Computed values

amorphous InGaZnO4 of low density (5.53 g/cm³), Zn atom (bonded to 4 O; 3.63 Å from the defect) at an O vacancy (charge 0; the missing O was bonded to 3 In and 1 Ga; nearest metals In at 2.2 Å, Ga at 2.2 Å, In at 2.4 Å, In at 2.8 Å and In at 3.0 Å) by r2SCAN (remark: such values missed their lab check; a learned potential made the glass) -> ⁶⁷Zn quadrupole coupling C_Q (eQV_zz/h) 26.6 MHz, quadrupolar asymmetry 0.45